Calculated properties

crystal  case  theory  remark  ΔG°(25 °C) [kJ mol⁻¹]
aqueous conversion of [Ti(C2O4)2(OH)(H2O)]⁻ (octahedral, singlet, ligand bound by 4 carboxyl O) to [Ti(C2HO4)(C2O4)(OH)2]⁻ (octahedral, singlet, ligand bound by 4 carboxyl O, protonated at carboxyl O)  balanced by liquid water; ligand, in any protonation state: oxalate  ωB97M-V/SMD//B3LYP-D4 with 12 explicit outer waters and a learned potential's vibrations  not checked against measurements; unsure by about 10 kJ/mol  24.0